Calculated properties

When MgZnO2 [P3m1] is calculated with MACE-MPA-0 (machine-learned potential), the arithmetic mean of the Voigt and Reuss shear moduli is 43.37 GPa, the Young's modulus E in the Hill approximation is 116.7 GPa and the E − E(R3m) is -9.99 meV/atom.
We ran DFT-PBEsol on Ga₃P₂As [Imm2] (cell parameters taken from In₃P₂As) (remark: doubtful) and found that its arithmetic mean of the Voigt and Reuss shear moduli is 33.03 GPa, its Young's modulus E in the Hill approximation is 65.06 GPa, its Hill-averaged Poisson ratio is -0.015, its longitudinal wave velocity of the polycrystalline aggregate is 4.228 km s⁻¹, its S-wave velocity of the polycrystalline material is 3.012 km s⁻¹ and its θ_D from the mean sound velocity is 326.6 K.
We ran PET-MAD-S 1.6 (machine-learned potential) on Mg₆S₃Se₂Te [P3m1] and found that its arithmetic mean of the Voigt and Reuss shear moduli is 18.01 GPa, its Young's modulus E in the Hill approximation is 48.17 GPa, its stiffness matrix element C11 is 75.87 GPa, its stiffness matrix element C12 is 39.05 GPa, its stiffness matrix element C13 is 34.76 GPa and its stiffness matrix element C33 is 75.34 GPa.
When Sn₂PbSrO₆ [P4/mmm] is calculated with SevenNet-0 (machine-learned potential), the arithmetic mean of the Voigt and Reuss shear moduli is 78.87 GPa, the Young's modulus E in the Hill approximation is 200.2 GPa, the stiffness matrix element C11 is 270.3 GPa, the stiffness matrix element C12 is 82.10 GPa, the stiffness matrix element C13 is 81.43 GPa and the stiffness matrix element C33 is 268.4 GPa.
We ran GFN1-xTB (tight binding) on ordered Ge₀.₂Si₀.₈C [R3m] and found that its arithmetic mean of the Voigt and Reuss shear moduli is 131.6 GPa, its Young's modulus E in the Hill approximation is 322.8 GPa, its stiffness matrix element C11 is 396.5 GPa, its stiffness matrix element C12 is 110.7 GPa and its stiffness matrix element C13 is 84.03 GPa.
We ran SevenNet-0 (machine-learned potential) on In₇Ni₄Sb [R3m] and found that its arithmetic mean of the Voigt and Reuss shear moduli is 19.85 GPa, its Young's modulus E in the Hill approximation is 54.83 GPa, its stiffness matrix element C11 is 102.2 GPa, its stiffness matrix element C12 is 63.40 GPa, its stiffness matrix element C13 is 64.94 GPa and its stiffness matrix element C33 is 100.2 GPa.
When ordered Hf₀.₂₅Zr₀.₇₅N [R-3m] is calculated with PET-OMat-S (machine-learned potential), the arithmetic mean of the Voigt and Reuss shear moduli is 131.0 GPa, the Young's modulus E in the Hill approximation is 332.4 GPa, the stiffness matrix element C11 is 407.8 GPa, the stiffness matrix element C12 is 144.9 GPa, the stiffness matrix element C13 is 170.3 GPa and the stiffness matrix element C33 is 371.1 GPa.
When NbZr₂Hf₂O₁₀ [R-3m] is calculated with MACE-MPA-0 (machine-learned potential), the arithmetic mean of the Voigt and Reuss shear moduli is 95.94 GPa, the Young's modulus E in the Hill approximation is 255.3 GPa, the stiffness matrix element C11 is 381.5 GPa, the stiffness matrix element C12 is 160.2 GPa, the stiffness matrix element C13 is 217.7 GPa and the stiffness matrix element C33 is 308.5 GPa.
When Sn₂FeCuO₆ [R3] is calculated with rigid-ion Morse (force field), the arithmetic mean of the Voigt and Reuss shear moduli is 77.49 GPa, the Young's modulus E in the Hill approximation is 196.7 GPa, the stiffness matrix element C11 is 288.9 GPa, the stiffness matrix element C12 is 100.6 GPa, the stiffness matrix element C13 is 71.31 GPa and the stiffness matrix element C33 is 227.3 GPa.
When PbGeSi [Imma] is calculated with PET-OMat-S (machine-learned potential), the arithmetic mean of the Voigt and Reuss shear moduli is 16.26 GPa and the Young's modulus E in the Hill approximation is 43.66 GPa.
When ordered PbSi₀.₅Ge₁.₅ [Cm] is calculated with PET-OMat-S (machine-learned potential), the arithmetic mean of the Voigt and Reuss shear moduli is 23.38 GPa, the Young's modulus E in the Hill approximation is 59.91 GPa, the Hill-averaged Poisson ratio is 0.281, the longitudinal wave velocity of the polycrystalline aggregate is 3.484 km s⁻¹, the S-wave velocity of the polycrystalline material is 1.923 km s⁻¹ and the θ_D from the mean sound velocity is 207.9 K.
When MoHf₂N₃ [I4/mmm] is calculated with MACE-MPA-0 (machine-learned potential), the arithmetic mean of the Voigt and Reuss shear moduli is 110.5 GPa, the Young's modulus E in the Hill approximation is 296.2 GPa, the stiffness matrix element C11 is 468.7 GPa, the stiffness matrix element C12 is 265.8 GPa, the stiffness matrix element C13 is 192.5 GPa and the stiffness matrix element C33 is 538.3 GPa.
When zinc-blende CdS [F-43m] is calculated with DFT (LDA), the arithmetic mean of the Voigt and Reuss shear moduli is 18.74 GPa, the Young's modulus E in the Hill approximation is 51.56 GPa, the stiffness matrix element C11 is 82.67 GPa, the stiffness matrix element C12 is 62.11 GPa and the stiffness matrix element C44 is 28.01 GPa. Experimentally, CdS (hexagonal, P63mc) has a shear modulus of 15 GPa (polycrystal, 293 K) and a Young's modulus of 42 GPa (293 K, polycrystal average from single-crystal data).
When TiSiC2 [P3m1] is calculated with PET-OMat-S (machine-learned potential), the arithmetic mean of the Voigt and Reuss shear moduli is 72.31 GPa, the Young's modulus E in the Hill approximation is 190.7 GPa, the stiffness matrix element C11 is 323.8 GPa, the stiffness matrix element C12 is 104.7 GPa, the stiffness matrix element C13 is 92.20 GPa and the stiffness matrix element C33 is 351.4 GPa.
We ran EAM (force field) on Fe₂TaW [Fm-3m] and found that its arithmetic mean of the Voigt and Reuss shear moduli is 81.20 GPa, its Young's modulus E in the Hill approximation is 217.5 GPa, its stiffness matrix element C11 is 293.5 GPa, its stiffness matrix element C12 is 191.9 GPa, its stiffness matrix element C44 is 111.2 GPa and its Hill-averaged Poisson ratio is 0.339.
When InSc₂YN₄ [P4/mmm] is calculated with DFT-PBEsol, the arithmetic mean of the Voigt and Reuss shear moduli is 129.7 GPa, the Young's modulus E in the Hill approximation is 316.4 GPa, the stiffness matrix element C11 is 353.0 GPa, the stiffness matrix element C12 is 105.5 GPa and the stiffness matrix element C13 is 107.3 GPa.
We ran MACE-MPA-0 (machine-learned potential) on Ni₄Ir₂FeGe [P4/mmm] and found that its arithmetic mean of the Voigt and Reuss shear moduli is 88.95 GPa, its Young's modulus E in the Hill approximation is 235.2 GPa, its stiffness matrix element C11 is 353.7 GPa, its stiffness matrix element C12 is 139.1 GPa, its stiffness matrix element C13 is 167.5 GPa and its stiffness matrix element C33 is 330.7 GPa.
When Mo₃W₄Ta [Cmmm] is calculated with PET-OMat-S (machine-learned potential), the arithmetic mean of the Voigt and Reuss shear moduli is 116.7 GPa, the Young's modulus E in the Hill approximation is 305.2 GPa, the Hill-averaged Poisson ratio is 0.307, the longitudinal wave velocity of the polycrystalline aggregate is 5.223 km s⁻¹, the S-wave velocity of the polycrystalline material is 2.755 km s⁻¹ and the θ_D from the mean sound velocity is 362.0 K.
We ran MACE-MPA-0 (machine-learned potential) on In₃Ag₃Ni₄ [P2/m] and found that its arithmetic mean of the Voigt and Reuss shear moduli is 22.50 GPa and its Young's modulus E in the Hill approximation is 62.15 GPa.
We ran PET-OMat-S (machine-learned potential) on MoCrC₂ [R-3m] and found that its arithmetic mean of the Voigt and Reuss shear moduli is 135.2 GPa, its Young's modulus E in the Hill approximation is 344.0 GPa, its stiffness matrix element C11 is 436.8 GPa, its stiffness matrix element C12 is 151.6 GPa, its stiffness matrix element C13 is 180.6 GPa and its stiffness matrix element C33 is 371.2 GPa.
We ran PET-OMat-S (machine-learned potential) on CoSrNO₂ [P4/mmm] and found that its arithmetic mean of the Voigt and Reuss shear moduli is 45.57 GPa, its Young's modulus E in the Hill approximation is 120.2 GPa, its stiffness matrix element C11 is 158.7 GPa, its stiffness matrix element C12 is 86.15 GPa, its stiffness matrix element C13 is 80.92 GPa and its stiffness matrix element C33 is 182.2 GPa.
We ran DFT-PBE on In2AlAs3 [P3m1] and found that its arithmetic mean of the Voigt and Reuss shear moduli is 28.70 GPa, its Young's modulus E in the Hill approximation is 72.99 GPa, its stiffness matrix element C11 is 96.46 GPa, its stiffness matrix element C12 is 34.69 GPa, its stiffness matrix element C13 is 28.07 GPa and its stiffness matrix element C33 is 105.0 GPa.
We ran MACE-MPA-0 (machine-learned potential) on CdCuO2 [P3m1] and found that its arithmetic mean of the Voigt and Reuss shear moduli is 14.64 GPa, its Young's modulus E in the Hill approximation is 41.80 GPa, its stiffness matrix element C11 is 120.2 GPa, its stiffness matrix element C12 is 89.84 GPa, its stiffness matrix element C13 is 75.04 GPa and its stiffness matrix element C33 is 150.1 GPa.
We ran PET-OMat-S (machine-learned potential) on Sn2PbSeTe2 [P21/m] and found that its arithmetic mean of the Voigt and Reuss shear moduli is 20.39 GPa and its Young's modulus E in the Hill approximation is 52.12 GPa.
We ran MACE-MPA-0 (machine-learned potential) on ordered In₀.₄Ga₀.₆N [R3m] and found that its arithmetic mean of the Voigt and Reuss shear moduli is 63.76 GPa, its Young's modulus E in the Hill approximation is 163.6 GPa, its stiffness matrix element C11 is 224.4 GPa, its stiffness matrix element C12 is 74.88 GPa, its stiffness matrix element C13 is 62.46 GPa and its stiffness matrix element C33 is 286.3 GPa.
We ran DFT-PBEsol on Al₂GaSb₃ [Imm2] and found that its arithmetic mean of the Voigt and Reuss shear moduli is 29.49 GPa and its Young's modulus E in the Hill approximation is 74.68 GPa.
We ran MACE-MPA-0+D3(BJ) (machine-learned potential) on ordered In₀.₅Ga₀.₅S [P-6m2] and found that its arithmetic mean of the Voigt and Reuss shear moduli is 16.00 GPa, its Young's modulus E in the Hill approximation is 39.36 GPa, its stiffness matrix element C11 is 83.51 GPa, its stiffness matrix element C12 is 29.09 GPa, its stiffness matrix element C13 is -3.04 GPa and its stiffness matrix element C33 is 36.95 GPa.
We ran DFT-PBE on ScAlN2 [P4/mmm] and found that its arithmetic mean of the Voigt and Reuss shear moduli is 166.2 GPa, its Young's modulus E in the Hill approximation is 395.8 GPa, its stiffness matrix element C11 is 462.1 GPa, its stiffness matrix element C12 is 50.79 GPa and its stiffness matrix element C13 is 130.7 GPa.
We ran PET-OMat-S (machine-learned potential) on bcc Fe [Im-3m] and found that its arithmetic mean of the Voigt and Reuss shear moduli is 81.41 GPa, its Young's modulus E in the Hill approximation is 199.9 GPa, its stiffness matrix element C11 is 203.6 GPa, its stiffness matrix element C12 is 81.94 GPa and its stiffness matrix element C44 is 98.91 GPa. Experiment gives it a shear modulus of 82 GPa (α bcc), a Young's modulus of 200 GPa (bcc, average), a C11 of 233 GPa (single crystal, 293 K), a C12 of 141 GPa (α, single crystal) and a C44 of 116.4 GPa (α, single crystal).
When TlGaPAs [Pmm2] is calculated with DFT-PBEsol (remark: doubtful), the arithmetic mean of the Voigt and Reuss shear moduli is 32.08 GPa, the Young's modulus E in the Hill approximation is 82.02 GPa, the Hill-averaged Poisson ratio is 0.278, the longitudinal wave velocity of the polycrystalline aggregate is 4.048 km s⁻¹, the S-wave velocity of the polycrystalline material is 2.243 km s⁻¹ and the θ_D from the mean sound velocity is 255.3 K.
When Cu₅Mo [Cm] is calculated with PET-OMat-S (machine-learned potential), the arithmetic mean of the Voigt and Reuss shear moduli is 44.28 GPa, the Young's modulus E in the Hill approximation is 121.1 GPa, the Hill-averaged Poisson ratio is 0.367, the longitudinal wave velocity of the polycrystalline aggregate is 4.829 km s⁻¹, the S-wave velocity of the polycrystalline material is 2.210 km s⁻¹ and the θ_D from the mean sound velocity is 318.4 K.
When ordered SnS₀.₅Se₀.₅ [P4/mmm] is calculated with PET-OMAD-S (machine-learned potential), the arithmetic mean of the Voigt and Reuss shear moduli is 22.06 GPa, the Young's modulus E in the Hill approximation is 57.34 GPa, the stiffness matrix element C11 is 78.14 GPa, the stiffness matrix element C12 is 58.92 GPa, the stiffness matrix element C13 is 6.23 GPa and the stiffness matrix element C33 is 130.8 GPa.